Simulation summary

MgZr(BO3)2 (space group R-3) by DFT-r2SCAN → mean linear thermal expansion coefficient at room temperature within the full quasi-harmonic approximation (r2SCAN) 6.6 ppm/K, r²SCAN fraction of the positive part of CTE(300 K) compensated by modes with γi < 0 3 %, lattice heat conductivity over linear thermal expansivity (λ_lat/α) at room temperature with the r2SCAN functional 1.41 MW/m